| crystal | space group | system | theory | calculated energy band gap [eV] |
|---|---|---|---|---|
| YZr2Au4Zn | R-3m, no. 166 | - | TM | 0.0 |
| Hg4SSe2Te | P-4m2 | on the lattice of Cd4SSe2Te | ωB97X | 4.1 |